{"compound": "triclinic NiU3O10", "space_group": "P-1", "method": "r²SCAN+U", "electron density-of-states effective mass [m_e]": 23, "effective density of states for electrons at T = 300 K [cm^-3]": 2.7e+21, "spacing of the two lowest conduction bands in the spin channel of the CBM [eV]": 0.03, "m_h* [m_e]": 7.4, "effective hole mass for density of states calculations [m_e]": 11, "N_V (300 K) [cm^-3]": 9.4e+20}
{"compound": "triclinic C7H8CuIN2O2", "space_group": "P-1", "method": "r²SCAN+rVV10", "electron density-of-states effective mass [m_e]": 9.0, "effective density of states for electrons at T = 300 K [cm^-3]": 6.7e+20, "energy distance from the lowest conduction band to the next [eV]": 0.00, "m_h* [m_e]": 9.4, "effective hole mass for density of states calculations [m_e]": 6.8, "N_V (300 K) [cm^-3]": 4.5e+20}
{"compound": "monoclinic NaCdZr2F11", "space_group": "C2/m", "method": "r²SCAN", "electron density-of-states effective mass [m_e]": 16, "effective density of states for electrons at T = 300 K [cm^-3]": 1.6e+21, "energy distance from the lowest conduction band to the next [eV]": 0.08, "m_h* [m_e]": 3.0, "effective hole mass for density of states calculations [m_e]": 10, "N_V (300 K) [cm^-3]": 8.2e+20}
{"compound": "orthorhombic BaYCuO3", "space_group": "Cmcm", "method": "r²SCAN", "electron density-of-states effective mass [m_e]": 4.3, "effective density of states for electrons at T = 300 K [cm^-3]": 2.2e+20, "energy distance from the lowest conduction band to the next [eV]": 0.16, "m_h* [m_e]": 3.7, "effective hole mass for density of states calculations [m_e]": 8.1, "N_V (300 K) [cm^-3]": 5.7e+20}
{"compound": "monoclinic Li6B4O9", "space_group": "P21/c", "method": "r²SCAN", "electron density-of-states effective mass [m_e]": 0.72, "effective density of states for electrons at T = 300 K [cm^-3]": 1.5e+19, "energy distance from the lowest conduction band to the next [eV]": 0.00, "m_h* [m_e]": 15, "effective hole mass for density of states calculations [m_e]": 11, "N_V (300 K) [cm^-3]": 8.7e+20}
{"compound": "NaCaAlCl6", "space_group": "P312", "method": "r²SCAN+rVV10", "electron density-of-states effective mass [m_e]": 0.51, "effective density of states for electrons at T = 300 K [cm^-3]": 9e+18, "energy distance from the lowest conduction band to the next [eV]": 1.81, "m_h* [m_e]": 4.4, "effective hole mass for density of states calculations [m_e]": 12, "N_V (300 K) [cm^-3]": 1.1e+21}
{"compound": "Tl2AgAsCl6", "space_group": "I4/m", "method": "r²SCAN+rVV10", "electron density-of-states effective mass [m_e]": 1.3, "effective density of states for electrons at T = 300 K [cm^-3]": 3.5e+19, "energy distance from the lowest conduction band to the next [eV]": 1.50, "m_h* [m_e]": 0.51, "effective hole mass for density of states calculations [m_e]": 0.99, "N_V (300 K) [cm^-3]": 2.5e+19}
{"compound": "monoclinic KZnVCl6", "space_group": "C2/c", "method": "r²SCAN+U+rVV10", "electron density-of-states effective mass [m_e]": 12, "effective density of states for electrons at T = 300 K [cm^-3]": 1e+21, "spacing of the two lowest conduction bands in the spin channel of the CBM [eV]": 0.00, "m_h* [m_e]": 15, "effective hole mass for density of states calculations [m_e]": 11, "N_V (300 K) [cm^-3]": 9.5e+20}
{"compound": "monoclinic PbTi3O7", "space_group": "P21/m", "method": "r²SCAN", "electron density-of-states effective mass [m_e]": 6.9, "effective density of states for electrons at T = 300 K [cm^-3]": 4.5e+20, "energy distance from the lowest conduction band to the next [eV]": 0.00, "m_h* [m_e]": 1.8, "effective hole mass for density of states calculations [m_e]": 4.6, "N_V (300 K) [cm^-3]": 2.4e+20}
{"compound": "cubic Cs3TaTe4", "space_group": "I-43m", "method": "r²SCAN+rVV10", "electron density-of-states effective mass [m_e]": 1.4, "effective density of states for electrons at T = 300 K [cm^-3]": 4.3e+19, "energy distance from the lowest conduction band to the next [eV]": 0.00, "m_h* [m_e]": 1.3, "effective hole mass for density of states calculations [m_e]": 2.6, "N_V (300 K) [cm^-3]": 1e+20}
{"compound": "tetragonal AgIn4GaSe8", "space_group": "P-42m", "method": "r²SCAN+rVV10", "electron density-of-states effective mass [m_e]": 0.14, "effective density of states for electrons at T = 300 K [cm^-3]": 1.4e+18, "energy distance from the lowest conduction band to the next [eV]": 1.15, "m_h* [m_e]": 1.3, "effective hole mass for density of states calculations [m_e]": 4.6, "N_V (300 K) [cm^-3]": 2.5e+20}
{"compound": "triclinic CuGa6Sb7Te8Cl24", "space_group": "P-1", "method": "r²SCAN+rVV10", "electron density-of-states effective mass [m_e]": 3.1, "effective density of states for electrons at T = 300 K [cm^-3]": 1.4e+20, "energy distance from the lowest conduction band to the next [eV]": 0.09, "m_h* [m_e]": 26, "effective hole mass for density of states calculations [m_e]": 8.4, "N_V (300 K) [cm^-3]": 6.2e+20}
{"compound": "HgOsCl6", "space_group": "C2/c", "method": "r²SCAN+rVV10", "electron density-of-states effective mass [m_e]": 10, "effective density of states for electrons at T = 300 K [cm^-3]": 8.2e+20, "spacing of the two lowest conduction bands in the spin channel of the CBM [eV]": 0.00, "m_h* [m_e]": 1.2, "effective hole mass for density of states calculations [m_e]": 5.9, "N_V (300 K) [cm^-3]": 3.6e+20}
{"compound": "Rb2OsOCl5", "space_group": "I4mm", "method": "r²SCAN+rVV10", "electron density-of-states effective mass [m_e]": 4.2, "effective density of states for electrons at T = 300 K [cm^-3]": 2.2e+20, "spacing of the two lowest conduction bands in the spin channel of the CBM [eV]": 0.31, "effective hole mass for density of states calculations [m_e]": 16, "N_V (300 K) [cm^-3]": 1.6e+21, "splitting between the top valence band and the next same-spin band [eV]": 0.09}
{"compound": "monoclinic NiFeNbO4F2", "space_group": "Pm", "method": "r²SCAN+U", "electron density-of-states effective mass [m_e]": 13, "effective density of states for electrons at T = 300 K [cm^-3]": 1.1e+21, "spacing of the two lowest conduction bands in the spin channel of the CBM [eV]": 0.01, "m_h* [m_e]": 14, "effective hole mass for density of states calculations [m_e]": 11, "N_V (300 K) [cm^-3]": 9e+20}
{"compound": "RaAgF4", "space_group": "I4/mcm", "method": "r²SCAN", "electron density-of-states effective mass [m_e]": 14, "effective density of states for electrons at T = 300 K [cm^-3]": 1.3e+21, "spacing of the two lowest conduction bands in the spin channel of the CBM [eV]": 0.00, "m_h* [m_e]": 16, "effective hole mass for density of states calculations [m_e]": 15, "N_V (300 K) [cm^-3]": 1.5e+21}